Calculated properties

Task: estimate the r²SCAN+U result for rhombohedral K2GaNpCl6 (R3).
Answer: field gradient Vzz (Ga) 0.47 ×10²¹ V/m², field gradient's asymmetry (Ga) 0.00, quadrupole coupling size (Ga) 1.94 MHz and highest NQR line (Ga) 0.971 MHz